formula  symmetry  case  functional  remark  result
Pt-Ni-Cu-Al compound PtNiCuAl3  P3m1, No. 156  -2.4% strain applied along the [1-100] axis  hybrid DFT (HSE06)  doubtful  strain energy per atom 4.357 meV/atom
TaAlSi (tantalum aluminum silicide)  Fdd2, No. 43  -  PET-OMAD-S (machine-learned potential)  -  mean atomic volume 15.2 A^3/atom
YGaV2O8 (yttrium gallium vanadium oxide)  I-4, No. 82  -  r2SCAN+D3(BJ)-ATM  -  lowest zone-center optical phonon frequency (negative if imaginary) -78.13 cm⁻¹; relative permittivity ε_r (electronic contribution, averaged over directions) 5.372; static refractive index n(0) averaged over directions 2.318; birefringence (n_e − n_o) -0.183
Ir3Ge  I4/mcm  -  vdW-DF3-opt2  -  E_form -0.06 eV per atom